First-principles data

Q: What does r²SCAN give for Mg(HF2)2 (Fddd)?
A: The EFG Vzz (Mg) is -0.98 ×10²¹ V/m², the η of the EFG at Mg is 0.95, the Mg quadrupolar coupling magnitude is 4.71 MHz, the highest pure quadrupole resonance frequency of magnesium is 1.26 MHz, the EFG Vzz (H) is 0.83 ×10²¹ V/m² and the η of the EFG at H is 0.01.

Q: What does r²SCAN give for Ba5In (P4/mmm)?
A: The EFG Vzz (In) is -5.77 ×10²¹ V/m², the η of the EFG at In is 0.00, the In quadrupolar coupling magnitude is 108 MHz and the highest pure quadrupole resonance frequency of indium is 18.0 MHz.

Task: estimate the r2SCAN+rVV10 result for C11H11NO3 (P-1).
Answer: EFG Vzz (N) -4.48 ×10²¹ V/m², η of the EFG at N 0.72, N quadrupolar coupling magnitude 2.21 MHz and highest pure quadrupole resonance frequency of nitrogen 2.06 MHz

Q: What does r2SCAN+rVV10 give for Ca2AsI (R-3m)?
A: The EFG Vzz (Ca) is 1.66 ×10²¹ V/m², the η of the EFG at Ca is 0.00, the Ca quadrupolar coupling magnitude is 1.63 MHz, the highest pure quadrupole resonance frequency of calcium is 0.350 MHz, the EFG Vzz (As) is 3.15 ×10²¹ V/m² and the η of the EFG at As is 0.00.

Task: estimate the r²SCAN result for Ag2TiO3 (C2/c).
Answer: EFG Vzz (Ti) -1.53 ×10²¹ V/m², η of the EFG at Ti 0.90, Ti quadrupolar coupling magnitude 9.14 MHz and highest pure quadrupole resonance frequency of titanium 1.79 MHz

Task: estimate the r2SCAN+rVV10 result for CaAg2SiTe4 (I-42m).
Answer: EFG Vzz (Si) 0.50 ×10²¹ V/m², η of the EFG at Si 0.00, EFG Vzz (Te) 42.1 ×10²¹ V/m² and η of the EFG at Te 0.40

Q: What does r2SCAN+U give for Tl-1212 TlBa2YCu2O7?
A: The EFG Vzz (Tl) is -55.8 ×10²¹ V/m², the η of the EFG at Tl is 0.00, the EFG Vzz (Ba) is -6.47 ×10²¹ V/m², the η of the EFG at Ba is 0.00, the Ba quadrupolar coupling magnitude is 36.9 MHz and the highest pure quadrupole resonance frequency of barium is 18.5 MHz.

Task: estimate the r²SCAN result for In2Ga5 (C2/m).
Answer: EFG Vzz (In) 8.01 ×10²¹ V/m², η of the EFG at In 0.50, In quadrupolar coupling magnitude 150 MHz and highest pure quadrupole resonance frequency of indium 24.4 MHz